{"formula": "Cs₂AsCl₅", "sg": "I4mm, no. 107", "xc": "r²SCAN+rVV10", "lowest zone-center optical phonon frequency [1/cm]": 37, "top of the phonon spectrum at Γ with the LO–TO correction applied [1/cm]": 379}
{"formula": "Na₂AsH", "sg": "Cmcm, no. 63", "xc": "r2SCAN", "theoretical E_P at the smallest direct gap [eV]": 4.99, "theoretical blueshift of the optical absorption onset from the electronic band gap [eV]": 0.03}
{"formula": "rhombohedral bismuth selenide", "sg": "R3̄m, no. 166", "case": "temperature: 300", "xc": "Boltzmann equation in PET-MAD (on a structure that the potential relaxed and DFT didn't)", "average lattice thermal conductivity at 300 K from the Boltzmann transport equation with a machine-learned potential [W m⁻¹ K⁻¹]": 1.80, "lattice thermal conductivity along the most conductive direction at 300 K from the Boltzmann transport equation with a machine-learned potential [W m⁻¹ K⁻¹]": 2.40, "smallest principal value of the MLIP-based BTE lattice thermal conductivity tensor at 300 K [W m⁻¹ K⁻¹]": 0.80, "highest-to-lowest directional ratio of lattice thermal conductivity κ_l at 300 K obtained by solving the BTE with a machine learning potential (MLP)": 3.08, "κ_L,avg (300 K, isotopically pure, BTE, MLIP) [W m⁻¹ K⁻¹]": 1.80, "mean frequency-normalised phonon linewidth at 300 K from MLIP-based Boltzmann transport [%]": 3.9, "measured": "thermal conductivity = 2.4 W/(m K) (tetradymite, 300 K)"}
{"formula": "TlC₂N₃", "sg": "Cmcm, no. 63", "xc": "r2SCAN", "electronic part of the relative permittivity (ε_el)": 3.90}
{"formula": "alpha-Sr3(PO4)2", "sg": "R-3m", "xc": "r²SCAN, of the electrons alone, at long wavelengths", "Δn": 0.009, "RI": 1.726}
{"formula": "Cd3Te2I2", "sg": "P-4m2", "xc": "HSE06", "theoretical lowest direct bandgap [eV]": 2.16}
{"formula": "Cs₃Au₃Sb₂", "sg": "R3̄m, no. 166", "xc": "r²SCAN, of the electrons alone, at long wavelengths", "Δn": 0.245, "RI": 2.701}
{"formula": "Zr₂CBi", "sg": "P6₃/mmc, no. 194", "xc": "r2SCAN", "atomic volume [Å³/atom]": 19}
{"formula": "Ba(N₃)Cl", "sg": "P2₁/m, no. 11", "xc": "r²SCAN+rVV10", "remark": "without LO-TO splitting", "top zone-centre optical mode [1/cm]": 2142}
{"formula": "RbSeO₂F", "sg": "Pc, no. 7", "xc": "at 0 K, r²SCAN", "largest component of the clamped Pockels tensor [pm/V]": 16.00, "largest n³r at constant strain [pm/V]": 73.8, "n³r^S/ε in the optimum orientation (ε ∥ applied field) [pm/V]": 6.95}
{"formula": "Li₃IrPd₂", "sg": "P6̄m2, no. 187", "case": "pair: Ir Pd", "xc": "PET-MAD scaled to r²SCAN, in a cluster expansion on structures that the potential relaxed and DFT didn't", "DFT-scaled disordering temperature from a machine-learning potential's cluster expansion [K]": 538, "temperature of complete disorder from a cluster expansion fitted to a machine-learned potential and scaled to DFT [K]": 591, "antisite fraction at 1000 K (MLIP cluster expansion scaled to DFT) [%]": 66.7, "energy of ordering from an MLFF-trained cluster expansion scaled to density functional theory [meV atom⁻¹]": 23}
{"formula": "Ba₂PtTe", "sg": "R3̄m, no. 166", "xc": "r²SCAN, of the electrons alone, at long wavelengths", "Δn": 0.140, "RI": 2.725}
{"formula": "LuTh₂Al₆", "sg": "P6/mmm, no. 191", "xc": "PBE", "net magnetization [μB/atom]": 0.0}
{"formula": "CaAgBi", "sg": "P-62m", "xc": "r2SCAN", "net magnetization [μB/atom]": 0.0}
{"formula": "MoGeSi", "sg": "P4/nmm", "xc": "r2SCAN", "D(E_F) [per eV per atom]": 0.11}
{"formula": "Rb₂InBrCl₂", "sg": "P4/nmm, no. 129", "xc": "optB86b-vdW", "theoretical band gap E_g [eV]": 1.9}
{"formula": "YAg₃Zn₂", "sg": "P6/mmm, no. 191", "xc": "r2SCAN", "highest zone-centre vibrational wavenumber excluding the longitudinal-optical (LO) shift [1/cm]": 223, "frequency of the lowest-lying optical mode [1/cm]": 28, "frequency of Y vibrating in phase with its periodic images [1/cm]": 82}
{"formula": "Ta₂VN₃", "sg": "P6̄2m, no. 189", "xc": "r2SCAN", "atomic volume [Å³/atom]": 11}
{"formula": "CaInGa", "sg": "P6₃mc, no. 186", "xc": "r²SCAN, from the optical spectrum", "ω_p,intra [eV]": 1.85}
{"formula": "NaLiS", "sg": "P4/nmm, no. 129", "xc": "vdW-DF3-opt2", "atomic volume [Å³/atom]": 17}
{"formula": "NaMg₂Pd₂Pt", "sg": "P4/mmm, no. 123", "case": "element: Na", "xc": "r2SCAN", "binding energy of the most easily removed Na atom [eV]": 1.24, "Na extraction potential at the weakest-binding occupied site [V]": 1.24, "decrease in cell volume on removing the least strongly bound Na atom [Å³]": 7.2, "change in total magnetization of the cell upon extraction of one sodium atom [μ_B]": 0.00}
{"formula": "LiMg₂Ga", "sg": "Fm3̄m, no. 225", "case": "wavelength: 250, thickness: 10", "xc": "PBE", "lowest plasma energy E_p over electric-field directions [eV]": 4.49, "optical reflectance for 250 nm light [%]": 83, "LSPR quality factor −ε′/ε″ (λ = 250 nm)": 3.80, "L*": 92, "CIELAB red–green component": -1, "CIE 1976 colour parameter b*": -2}
{"formula": "YMgSn", "sg": "I4/mmm, no. 139", "xc": "linear response in r²SCAN", "electron-phonon coupling parameter λ_el-ph": 0.20}
{"formula": "LiBeP", "sg": "P4/nmm, no. 129", "xc": "r2SCAN", "electronic part of the relative permittivity (ε_el)": 7.51}